{"compound": "polar Pca2₁ HfO2 with cation-site La and anion-site F fractions of 6.25% and 3.12% respectively", "system": "stress-free, one quasi-random Hf30La2O62F2 cell, single domain, axis 1 the long one and 3 along the polarization as counted from fluorite", "method": "PBEsol", "remark": "not checked against measurements", "elastic tensor component C11 [GPa]": 347, "elastic tensor component C22 [GPa]": 377, "elastic tensor component C33 [GPa]": 371, "elastic tensor component C23 [GPa]": 133, "elastic tensor component C13 [GPa]": 112, "elastic tensor component C12 [GPa]": 144}
{"compound": "wurtzite Al0.83Sc0.17N with La on 8.33% of the cation sites", "system": "stress-free, one quasi-random Al36Sc8La4N48 cell, single domain", "method": "LDA", "remark": "not checked against measurements", "elastic tensor component C11 [GPa]": 281, "elastic tensor component C12 [GPa]": 147, "elastic tensor component C13 [GPa]": 121, "elastic tensor component C33 [GPa]": 242, "elastic tensor component C44 [GPa]": 81}
{"compound": "Na-Al co-doped wurtzite ZnO with 4.17% Na and 4.17% Al on the cation sites", "system": "stress-free, one quasi-random Zn44Na2Al2O48 cell, single domain", "method": "r2SCAN", "remark": "not checked against measurements", "elastic tensor component C11 [GPa]": 203, "elastic tensor component C12 [GPa]": 123, "elastic tensor component C13 [GPa]": 108, "elastic tensor component C33 [GPa]": 211, "elastic tensor component C44 [GPa]": 38}
{"compound": "polar orthorhombic (Pca21) Hf0.5Zr0.5O2 with Ce on 6.25% of the cation sites", "system": "(001) film at +2% biaxial strain, one quasi-random Hf15Zr15Ce2O64 cell, single domain, axis 1 the long one and 3 along the polarization as counted from fluorite", "method": "r²SCAN+rVV10", "remark": "not checked against measurements", "elastic tensor component C11 [GPa]": 253, "elastic tensor component C22 [GPa]": 366, "elastic tensor component C33 [GPa]": 348, "elastic tensor component C23 [GPa]": 111, "elastic tensor component C13 [GPa]": 73, "elastic tensor component C12 [GPa]": 80}
{"compound": "Pca2₁ HfO2 with Ga on 12.5% and Nb on 12.5% of the cation sites", "system": "stress-free, one quasi-random Hf24Ga4Nb4O64 cell, single domain, axis 1 the long one and 3 along the polarization as counted from fluorite", "method": "LDA", "remark": "not checked against measurements", "elastic tensor component C11 [GPa]": 325, "elastic tensor component C22 [GPa]": 375, "elastic tensor component C33 [GPa]": 389, "elastic tensor component C23 [GPa]": 132, "elastic tensor component C13 [GPa]": 97, "elastic tensor component C12 [GPa]": 120}
{"compound": "Cd-doped wurtzite ZnS with Cd on 25% of cation sites", "system": "stress-free, one quasi-random Zn36Cd12S48 cell, single domain", "method": "r²SCAN+rVV10", "remark": "not checked against measurements", "elastic tensor component C11 [GPa]": 115, "elastic tensor component C12 [GPa]": 60, "elastic tensor component C13 [GPa]": 49, "elastic tensor component C33 [GPa]": 135, "elastic tensor component C44 [GPa]": 24}
{"compound": "vacancy-compensated Ca-doped Pca2₁ Hf0.5Zr0.5O2, Ca on 6.25% of cation sites and vacancies on 3.12% of O sites", "system": "(111) film at +2% biaxial strain, one quasi-random Hf15Zr15Ca2O62 cell, single domain, axis 1 the long one and 3 along the polarization as counted from fluorite", "method": "LDA", "remark": "not checked against measurements", "elastic tensor component C11 [GPa]": 320, "elastic tensor component C22 [GPa]": 373, "elastic tensor component C33 [GPa]": 378, "elastic tensor component C23 [GPa]": 127, "elastic tensor component C13 [GPa]": 106, "elastic tensor component C12 [GPa]": 131}
{"compound": "vacancy-compensated Ga-doped Pca2₁ ZrO2, Ga on 6.25% of cation sites and vacancies on 1.56% of O sites", "system": "(111) film at +3% biaxial strain, one quasi-random Zr30Ga2O63 cell, single domain, axis 1 the long one and 3 along the polarization as counted from fluorite", "method": "r²SCAN+rVV10", "remark": "not checked against measurements; the polar phase is strongly distorted", "elastic tensor component C11 [GPa]": 265, "elastic tensor component C22 [GPa]": 343, "elastic tensor component C33 [GPa]": 360, "elastic tensor component C23 [GPa]": 114, "elastic tensor component C13 [GPa]": 76, "elastic tensor component C12 [GPa]": 91}
{"compound": "wurtzite AlN with Nd on 33.3% of the cation sites", "system": "stress-free, one quasi-random Al32Nd16N48 cell, single domain", "method": "HSE06", "remark": "not checked against measurements", "elastic tensor component C11 [GPa]": 220, "elastic tensor component C12 [GPa]": 114, "elastic tensor component C13 [GPa]": 108, "elastic tensor component C33 [GPa]": 234, "elastic tensor component C44 [GPa]": 55}
{"compound": "wurtzite GaN with B on 8.33% of the cation sites", "system": "stress-free, one quasi-random Ga44B4N48 cell, single domain", "method": "LDA", "remark": "not checked against measurements", "elastic tensor component C11 [GPa]": 388, "elastic tensor component C12 [GPa]": 142, "elastic tensor component C13 [GPa]": 105, "elastic tensor component C33 [GPa]": 426, "elastic tensor component C44 [GPa]": 104}
{"compound": "Pca2₁ ZrO2 with Sr on 6.25% and Mo on 6.25% of the cation sites", "system": "stress-free, one quasi-random Zr28Sr2Mo2O64 cell, single domain, axis 1 the long one and 3 along the polarization as counted from fluorite", "method": "r²SCAN+rVV10", "remark": "not checked against measurements", "elastic tensor component C11 [GPa]": 274, "elastic tensor component C22 [GPa]": 336, "elastic tensor component C33 [GPa]": 331, "elastic tensor component C23 [GPa]": 106, "elastic tensor component C13 [GPa]": 77, "elastic tensor component C12 [GPa]": 100}
{"compound": "polar orthorhombic (Pca21) ZrO2 with Ca on 3.12% of the cation sites and compensating vacancies on 1.56% of the O sites", "system": "(111) film at -2% biaxial strain, one quasi-random Zr31CaO63 cell, single domain, axis 1 the long one and 3 along the polarization as counted from fluorite", "method": "PBEsol", "remark": "not checked against measurements", "elastic tensor component C11 [GPa]": 389, "elastic tensor component C22 [GPa]": 373, "elastic tensor component C33 [GPa]": 359, "elastic tensor component C23 [GPa]": 129, "elastic tensor component C13 [GPa]": 133, "elastic tensor component C12 [GPa]": 167}
{"compound": "polar orthorhombic (Pca21) Hf0.5Zr0.5O2 with Ce on 12.5% of the cation sites", "system": "stress-free, one quasi-random Hf14Zr14Ce4O64 cell, single domain, axis 1 the long one and 3 along the polarization as counted from fluorite", "method": "HSE06", "remark": "not checked against measurements", "elastic tensor component C11 [GPa]": 335, "elastic tensor component C22 [GPa]": 400, "elastic tensor component C33 [GPa]": 396, "elastic tensor component C23 [GPa]": 137, "elastic tensor component C13 [GPa]": 106, "elastic tensor component C12 [GPa]": 135}
{"compound": "B-doped wurtzite Al0.75Sc0.25N with B on 2.08% of cation sites", "system": "stress-free, one quasi-random Al35Sc12BN48 cell, single domain", "method": "PBEsol", "remark": "not checked against measurements", "elastic tensor component C11 [GPa]": 314, "elastic tensor component C12 [GPa]": 149, "elastic tensor component C13 [GPa]": 130, "elastic tensor component C33 [GPa]": 224, "elastic tensor component C44 [GPa]": 101}
{"compound": "AlN (wurtzite), Sc content 33.3% of all cation sites, adjacent basal planes filled in turn by Sc", "system": "stress-free, Al32Sc16N48 cell, single domain", "method": "HSE06", "elastic tensor component C11 [GPa]": 316, "elastic tensor component C12 [GPa]": 127, "elastic tensor component C13 [GPa]": 126, "elastic tensor component C33 [GPa]": 269, "elastic tensor component C44 [GPa]": 75}
{"compound": "polar orthorhombic (Pca21) ZrO2 with Sc on 9.38% of the cation sites and V on 9.38% of the cation sites", "system": "stress-free, one quasi-random Zr26Sc3V3O64 cell, single domain, axis 1 the long one and 3 along the polarization as counted from fluorite", "method": "r²SCAN+rVV10", "remark": "not checked against measurements", "elastic tensor component C11 [GPa]": 296, "elastic tensor component C22 [GPa]": 347, "elastic tensor component C33 [GPa]": 352, "elastic tensor component C23 [GPa]": 122, "elastic tensor component C13 [GPa]": 83, "elastic tensor component C12 [GPa]": 110}
{"compound": "wurtzite GaN with 6.25% Be on the cation sublattice compensated by V_N on 2.08% of N sites", "system": "stress-free, one quasi-random Ga45Be3N47 cell, single domain", "method": "HSE06", "remark": "not checked against measurements", "elastic tensor component C11 [GPa]": 348, "elastic tensor component C12 [GPa]": 127, "elastic tensor component C13 [GPa]": 93, "elastic tensor component C33 [GPa]": 382, "elastic tensor component C44 [GPa]": 94}
{"compound": "Ca-Hf co-doped wurtzite GaN with 12.5% Ca and 12.5% Hf on the cation sites", "system": "stress-free, one quasi-random Ga36Ca6Hf6N48 cell, single domain", "method": "r²SCAN+rVV10", "remark": "not checked against measurements", "elastic tensor component C11 [GPa]": 271, "elastic tensor component C12 [GPa]": 132, "elastic tensor component C13 [GPa]": 111, "elastic tensor component C33 [GPa]": 251, "elastic tensor component C44 [GPa]": 74}
{"compound": "polar o-phase of HfO2 (Pca2₁)", "system": "(101) film at +1% biaxial strain, single domain, axis 1 the long one and 3 along the polarization as counted from fluorite", "method": "LDA", "remark": "not checked against measurements", "elastic tensor component C11 [GPa]": 410, "elastic tensor component C22 [GPa]": 420, "elastic tensor component C33 [GPa]": 401, "elastic tensor component C23 [GPa]": 136, "elastic tensor component C13 [GPa]": 126, "elastic tensor component C12 [GPa]": 157}
{"compound": "vacancy-compensated Mg-doped Pca2₁ HfO2, Mg on 6.25% of cation sites and vacancies on 3.12% of O sites", "system": "(111) film at +2% biaxial strain, one quasi-random Hf30Mg2O62 cell, single domain, axis 1 the long one and 3 along the polarization as counted from fluorite", "method": "LDA", "remark": "not checked against measurements", "elastic tensor component C11 [GPa]": 326, "elastic tensor component C22 [GPa]": 379, "elastic tensor component C33 [GPa]": 386, "elastic tensor component C23 [GPa]": 125, "elastic tensor component C13 [GPa]": 100, "elastic tensor component C12 [GPa]": 125}
{"compound": "wurtzite Ga0.75Sc0.25N with charge-compensating vacancies on 4.17% of cation sites and 4.17% of N sites", "system": "stress-free, one quasi-random Ga34Sc12N46 cell, single domain", "method": "PBEsol", "remark": "not checked against measurements", "elastic tensor component C11 [GPa]": 237, "elastic tensor component C12 [GPa]": 101, "elastic tensor component C13 [GPa]": 84, "elastic tensor component C33 [GPa]": 231, "elastic tensor component C44 [GPa]": 58}
{"compound": "Sc-substituted polar orthorhombic HfO2 with Sc on 6.25% of cation sites, having compensating vacancies on 1.56% and uncompensated vacancies on 1.56% of its O sites", "system": "stress-free, one quasi-random Hf30Sc2O62 cell, single domain, axis 1 the long one and 3 along the polarization as counted from fluorite", "method": "r²SCAN+rVV10", "remark": "not checked against measurements", "elastic tensor component C11 [GPa]": 392, "elastic tensor component C22 [GPa]": 397, "elastic tensor component C33 [GPa]": 394, "elastic tensor component C23 [GPa]": 132, "elastic tensor component C13 [GPa]": 119, "elastic tensor component C12 [GPa]": 155}
{"compound": "vacancy-compensated Ca-doped Pca2₁ HfO2, Ca on 6.25% of cation sites and vacancies on 3.12% of O sites", "system": "(111) film at 0% biaxial strain, one quasi-random Hf30Ca2O62 cell, single domain, axis 1 the long one and 3 along the polarization as counted from fluorite", "method": "LDA", "remark": "not checked against measurements", "elastic tensor component C11 [GPa]": 389, "elastic tensor component C22 [GPa]": 383, "elastic tensor component C33 [GPa]": 385, "elastic tensor component C23 [GPa]": 135, "elastic tensor component C13 [GPa]": 133, "elastic tensor component C12 [GPa]": 162}
{"compound": "Ga-doped wurtzite Al0.67Sc0.33N with Ga on 50% of cation sites", "system": "stress-free, one quasi-random Ga24Sc16Al8N48 cell, single domain", "method": "PBEsol", "remark": "not checked against measurements", "elastic tensor component C11 [GPa]": 278, "elastic tensor component C12 [GPa]": 139, "elastic tensor component C13 [GPa]": 123, "elastic tensor component C33 [GPa]": 218, "elastic tensor component C44 [GPa]": 78}
{"compound": "vacancy-compensated Ca-doped Pca2₁ HfO2, Ca on 3.12% of cation sites and vacancies on 1.56% of O sites", "system": "(001) film at -2% biaxial strain, one quasi-random Hf31CaO63 cell, single domain, axis 1 the long one and 3 along the polarization as counted from fluorite", "method": "r2SCAN", "remark": "not checked against measurements", "elastic tensor component C11 [GPa]": 447, "elastic tensor component C22 [GPa]": 409, "elastic tensor component C33 [GPa]": 430, "elastic tensor component C23 [GPa]": 151, "elastic tensor component C13 [GPa]": 140, "elastic tensor component C12 [GPa]": 195}
{"compound": "wurtzite AlN with Mg on 8.33% of the cation sites and Hf on 8.33% of the cation sites", "system": "(0001) film at -2% biaxial strain, one quasi-random Al40Mg4Hf4N48 cell, single domain", "method": "r2SCAN", "remark": "not checked against measurements", "elastic tensor component C11 [GPa]": 387, "elastic tensor component C12 [GPa]": 164, "elastic tensor component C13 [GPa]": 118, "elastic tensor component C33 [GPa]": 359, "elastic tensor component C44 [GPa]": 99}
{"compound": "wurtzite ZnO with Se on 4.17% of the anion sites", "system": "stress-free, Zn48O46Se2 cell, single domain", "method": "r²SCAN+rVV10", "remark": "not checked against measurements", "elastic tensor component C11 [GPa]": 203, "elastic tensor component C12 [GPa]": 126, "elastic tensor component C13 [GPa]": 112, "elastic tensor component C33 [GPa]": 220, "elastic tensor component C44 [GPa]": 36}
{"compound": "wurtzite GaN with Y on 16.7% of the cation sites", "system": "(0001) film at +3% biaxial strain, one quasi-random Ga40Y8N48 cell, single domain", "method": "r²SCAN+rVV10", "remark": "not checked against measurements", "elastic tensor component C11 [GPa]": 253, "elastic tensor component C12 [GPa]": 103, "elastic tensor component C13 [GPa]": 98, "elastic tensor component C33 [GPa]": 248, "elastic tensor component C44 [GPa]": 86}
{"compound": "vacancy-compensated Gd-doped Pca2₁ ZrO2, Gd on 12.5% of cation sites and vacancies on 3.12% of O sites", "system": "(111) film at 0% biaxial strain, one quasi-random Zr28Gd4O62 cell, single domain, axis 1 the long one and 3 along the polarization as counted from fluorite", "method": "r²SCAN+rVV10", "remark": "not checked against measurements; a more distorted form of the stress-free polar phase is lower", "elastic tensor component C11 [GPa]": 330, "elastic tensor component C22 [GPa]": 360, "elastic tensor component C33 [GPa]": 373, "elastic tensor component C23 [GPa]": 133, "elastic tensor component C13 [GPa]": 118, "elastic tensor component C12 [GPa]": 140}
{"compound": "polar orthorhombic (Pca21) Hf0.5Zr0.5O2 with Be on 3.12% of the cation sites and compensating vacancies on 1.56% of the O sites", "system": "(111) film at 0% biaxial strain, one quasi-random Zr16Hf15BeO63 cell, single domain, axis 1 the long one and 3 along the polarization as counted from fluorite", "method": "r²SCAN+rVV10", "remark": "not checked against measurements", "elastic tensor component C11 [GPa]": 365, "elastic tensor component C22 [GPa]": 385, "elastic tensor component C33 [GPa]": 374, "elastic tensor component C23 [GPa]": 123, "elastic tensor component C13 [GPa]": 108, "elastic tensor component C12 [GPa]": 140}
{"compound": "Ca-Ti co-doped wurtzite AlN with 8.33% Ca and 8.33% Ti on the cation sites", "system": "(0001) film at 0% biaxial strain, one quasi-random Al40Ca4Ti4N48 cell, single domain", "method": "PBEsol", "remark": "not checked against measurements", "elastic tensor component C11 [GPa]": 316, "elastic tensor component C12 [GPa]": 136, "elastic tensor component C13 [GPa]": 116, "elastic tensor component C33 [GPa]": 272, "elastic tensor component C44 [GPa]": 94}
{"compound": "wurtzite GaN", "system": "(0001) film at +2% biaxial strain, single domain", "method": "LDA", "remark": "not checked against measurements", "elastic tensor component C11 [GPa]": 331, "elastic tensor component C12 [GPa]": 107, "elastic tensor component C13 [GPa]": 91, "elastic tensor component C33 [GPa]": 367, "elastic tensor component C44 [GPa]": 99}